First-principles data

PBEsol gives Zr substituting for La in K2AcLaS4 (space group P2/m) (1 in 4) (remark: doubtful: the moment doesn't fit the electron count, so bands are partly filled on this k-mesh) a net spin moment of the cell of 0.500 μB and a largest spin moment on one atom of 0.164 μB.
HSE06 predicts that a Co_{Ca} center in davemaoite (calcium metasilicate) (space group Pm-3m) (doped with 12.5% cobalt) has a net spin moment of the cell of 3 μB.
vdW-DF-C09 predicts that a Hf_{Ga} center in β-gallium(II) sulfide (substituted fraction x = 1/16) (remark: doubtful: the moment doesn't fit the electron count, so bands are partly filled on this k-mesh) has a net spin moment of the cell of 0.750 μB and a largest spin moment on one atom of 0.342 μB.
r2SCAN+D3(BJ)-ATM predicts that a N_{O} center in Cs2TeO2F4 (space group C2/m) (substituted fraction x = 1/8) has a net spin moment of the cell of 1 μB and a largest spin moment on one atom of 0.727 μB.